First-principles data

- InZr₂S₄ (space group P2/m): r2SCAN+rVV10 magnetic moment 0.00 μB per atom
- hexagonal GeSb4Te7 (space group P-3m1), interstitial Mg: a hydrogen-like model (on r2SCAN+rVV10's band mass) (remark: a hydrogen-like estimate) defect's donor level, below the conduction-band bottom 0.00 eV, defect's deepest level, from the nearer band edge 0.00 eV